{"formula": "AlGaS2Te", "sg": "Cc", "xc": "MS1", "remark": "doubtful", "CBM effective mass [m_e]": 0.46}
{"formula": "Sr₄ZnO₅", "sg": "I4", "xc": "GGA-PBEsol", "CBM effective mass [m_e]": 0.36}
{"formula": "MgAl₄As₄Se", "sg": "R3m", "xc": "GGA-PBEsol", "CBM effective mass [m_e]": 0.34}
{"formula": "Ca₂ZnO₃", "sg": "Cmc2₁", "xc": "GGA-PBEsol", "CBM effective mass [m_e]": 0.41}
{"formula": "VInO₃", "sg": "R3̄", "xc": "HSE06 hybrid DFT", "CBM effective mass [m_e]": 0.50}
{"formula": "ScInN₂", "sg": "Pmma", "xc": "SCAN+rVV10", "CBM effective mass [m_e]": 0.25}
{"formula": "Sr2H4Se3S", "sg": "Cm", "xc": "HSE06+D3(BJ)", "remark": "doubtful", "CBM effective mass [m_e]": 0.54}
{"formula": "Cd₂Hg₂S₃Te", "sg": "Pc", "xc": "r²SCAN+D4", "CBM effective mass [m_e]": 0.07}
{"formula": "YSc2InN4", "sg": "Pmmm", "xc": "vdW-DF-cx", "CBM effective mass [m_e]": 0.29}
{"formula": "Ga₃B₄P₇", "sg": "I4̄m2", "xc": "r²SCAN+rVV10", "CBM effective mass [m_e]": 0.34}
{"formula": "MgCdZnO₃", "sg": "R3m", "xc": "GGA-PBEsol", "CBM effective mass [m_e]": 0.17}
{"formula": "SrCa₂Al₂As₄", "sg": "C2/m", "xc": "HSE06 hybrid DFT", "CBM effective mass [m_e]": 0.32}
{"formula": "LiRhSSe", "sg": "R3m", "xc": "N12", "CBM effective mass [m_e]": 0.33}
{"formula": "InAlBP₃", "sg": "P3m1", "xc": "MS0", "CBM effective mass [m_e]": 0.26}
{"formula": "Nb2FePtSn2", "sg": "I-42d", "xc": "r²SCAN+rVV10", "remark": "doubtful", "CBM effective mass [m_e]": 0.29}
{"formula": "Cd4SSeTe2", "sg": "P-42m", "xc": "r2SCAN meta-GGA", "CBM effective mass [m_e]": 0.10}
{"formula": "GaBP₂", "sg": "Cm", "xc": "r2SCAN meta-GGA", "CBM effective mass [m_e]": 0.31}
{"formula": "Sr₃Se₂Te", "sg": "P3̄m1", "xc": "r2SCAN meta-GGA", "CBM effective mass [m_e]": 0.38}
{"formula": "Cd₃MgSe₃Te", "sg": "P3m1", "xc": "GGA-PBEsol", "CBM effective mass [m_e]": 0.08}
{"formula": "MnInGaTe₄", "sg": "I4̄", "xc": "r2SCAN meta-GGA", "remark": "not the ground state", "CBM effective mass [m_e]": 0.68}
{"formula": "Sr₂YSbO₆", "sg": "C2/m", "xc": "HSE06 hybrid DFT", "CBM effective mass [m_e]": 0.40}
{"formula": "RbLiZn3O4", "sg": "Cm", "xc": "GGA-PBEsol", "CBM effective mass [m_e]": 0.28}
{"formula": "InIBr₂", "sg": "Cm", "xc": "DFT-LDA", "remark": "doubtful", "CBM effective mass [m_e]": 0.29}
{"formula": "Li₂CoSnS₄", "sg": "I4̄2m", "xc": "r2SCAN meta-GGA", "CBM effective mass [m_e]": 0.92}